Computed values

DFT-r2SCAN run on monoclinic gallium oxide, defect pair of Ti incorporated on the Ga sublattice and Cl incorporated on the O sublattice (TiGa–ClO) finished: pair binding energy (isolated defects minus complex) for (Cl_O–Ti_Ga)^{2+} formed from Cl_O^{1+} + Ti_Ga^{1+} = -0.64 eV, pair binding energy (isolated defects minus complex) for (Cl_O–Ti_Ga)^{1+} formed from Cl_O^{1+} + Ti_Ga^{0} = -0.02 eV
DFT-r2SCAN run on Pt2Sn3 [P63/mmc], dilute Hf solute (remark: it replaces Sn) finished: E_sol at the solubility limit = 0.74 eV, volume difference relative to the pure host = -0.7 Å³ per solute atom
DFT-r2SCAN run on AlIr3Y2(10-11) surface [R-3m], Ir-terminated, with Y beneath finished: vacuum work function = 3.59 eV
r2SCAN+rVV10 run on Zn4Te3Se [P-43m], neutral Zn vacancy, Zn-rich finished: defect formation energy = 2.62 eV